Calculated properties

According to r2SCAN, CaCoGe in Pnma, orthorhombic (at 6 GPa) has an average volume per atom of 16.3 Å^3/atom. According to rSCAN, Li6PO5Cl in F-43m has a formation energy of -2.41 eV/atom. At the r2SCAN+D3(BJ) level, C4H4Cl2 in P-1, triclinic shows a theoretical min. direct gap of 2.886 eV. At the SCAN+rVV10 level, Ti5Pt4NiGe5 in R3m, rhombohedral (at 6 GPa) shows a theoretical VBM–CBM gap of 0.98 eV. At the r2SCAN level, BaGe4O9 in P321 (-0.8% biaxial strain in the (11-20) plane) shows a static relative permittivity of 10.6. According to r2SCAN, Ti5Te4 in I4/m, tetragonal (-1% axial strain in the [110] direction) (remark: doubtful: the average over energy may be far from the value at the Fermi level itself, and can even change the other way) has a near-Fermi-level density of states (DOS, window half-width ≈ 0.2 eV) of 0.718 states/eV per atom. According to HSE06, Ca2LaNbO6 in P21/c has a theoretical min. direct gap of 5.060 eV. According to SevenNet-l3i5 (machine-learned potential), CoIr2Ge4 in C2/m, monoclinic has an average volume per atom of 15.8 Å^3/atom. At the r2SCAN level, Fe3Ni2 in P4/mmm (+0.8% uniaxial strain along [100]) shows a total magnetic moment per atom of 1.96 μB per atom. When unstrained Fe0.6Ni0.4 (alloy, Fm-3m) is measured, the saturation moment per atom is 1.82 μB. At the r2SCAN level, CrFe4Rh in F-43m, cubic (biaxially strained by +0.75% in the (001) plane) shows a near-Fermi-level density of states (DOS, window half-width ≈ 0.2 eV) of 0.941 states/eV per atom, a spin polarization near the Fermi level of 70.30 % and a largest atomic spin magnetic moment of 3.210 μ_B. According to PBEsol, Pt2Co5Ni3 in P3m1, trigonal has a theoretical VBM–CBM gap of 0.00 eV. At the r2SCAN+rVV10 level, CoSb3Se3S5 in Cm shows a near-Fermi-level density of states (DOS, window half-width ≈ 0.4 eV) of 0.378 states/eV per atom. According to r2SCAN, Cr3Mg4Al4 in Cm, monoclinic has a mean distance d_avg of the 12 nearest atoms from the Mg site of 2.919 angstrom. According to r2SCAN+SOC, SnHg3S4 in P-43m, cubic (biaxially strained by -1% in the (001) plane) has a me* of 0.30 mₑ. At the r2SCAN level, AgNbN2 in R-3m, rhombohedral shows a formation energy of -0.49 eV/atom. According to r2SCAN+D3(BJ), C2H10N2O5 in P2_12_12, orthorhombic (at 8 GPa) (remark: doubtful) has a direction-averaged hole mass mh (harmonic mean) of 2.511 mₑ. At the SevenNet-l3i5 (machine-learned potential) level, ZnGeH6 in R-3, rhombohedral shows a G_Hill of 13.77 GPa, a polycrystalline Young's modulus (Hill) of 34.92 GPa, a c11 of 41.47 GPa, a c12 of 10.80 GPa, a c13 of 18.83 GPa and a c33 of 50.02 GPa. According to WC, GaAl3P2Sb2 in Cm, monoclinic (biaxially strained by +3% in the (001) plane) (remark: doubtful: the gap is so narrow that the bands may be crossed or inverted) has a theoretical VBM–CBM gap of 0.11 eV. At the LDA level, MnOs6Ga in P-6m2 shows an average volume per atom of 13.3 Å^3/atom. At the HSE06 level, C10ZnMn2O10 in P-1, triclinic shows a theoretical VBM–CBM gap of 4.00 eV. At the PET-MAD-S 1.6 (machine-learned potential) level, ordered CdS0.25Te0.75 in R3m, rhombohedral shows an average volume per atom of 32.6 Å^3/atom. According to r2SCAN, Pb3S2Te in Immm (remark: doubtful) has a me* of 0.17 mₑ. According to PBEsol, a nanosheet of ordered GeSe0.75Te0.25 has an E_vac − E_CBM of 3.44 eV. According to SOGGA11, chromium(III) phosphide in I4_1md, tetragonal has a theoretical VBM–CBM gap of 0.00 eV. At the revM11 level, Hg3PbS2Se2 in Cmm2, orthorhombic shows a theoretical VBM–CBM gap of 5.08 eV. According to PBEsol, Hf3Zr2N4 in C2/m, monoclinic (at 5 GPa) has a near-Fermi-level density of states (DOS, window half-width ≈ 0.2 eV) of 0.363 states/eV per atom. At the LDA level, Ag2Al in Cmcm, orthorhombic (remark: doubtful: it includes the strain energy of another functional's geometry) shows a formation energy of -0.12 eV/atom. According to PET-OMat-S (machine-learned potential), MoNi2Ag in P4/mmm, tetragonal has an average volume per atom of 13.7 Å^3/atom. At the r2SCAN level, CdHgSSe in Ima2, orthorhombic (biaxially strained by +3% in the (001) plane) shows an average volume per atom of 27.8 Å^3/atom. At the PBEsol level, LaGaO in P4/nmm, tetragonal (remark: without LO-TO splitting) shows a highest-frequency Γ mode without LO–TO splitting of 456 1/cm. At the PET-OMat-S (machine-learned potential) level, HfZr2PdNi3Sb4 in Pm, monoclinic (biaxially strained by +0.8% in the (001) plane) shows an energy relative to the unstrained structure of 1.094 meV/atom and an average in-plane normal stress (+ tensile, − compressive) of 1.117 GPa. At the HSE06 level, neptunium(III) iodide in P6_3/m, hexagonal (remark: not the ground state) shows a me* of 0.74 mₑ.